Simulation summary

1. CoNiAl6 [R3m]: PBEsol+DMFT largest lasting magnetic moment of any d shell in the paramagnetic regime 0.830 Bohr magnetons, largest instantaneous d-electron local moment 1.585 Bohr magnetons, ratio of the quasiparticle effective mass to the band mass 1.780